VPd2, thin film exposing the (100) face, about 12 Å thick
functional: r²SCAN
mean density of states in a window of roughly ±0.2 eV centred on EF: 0.903 states/eV per atom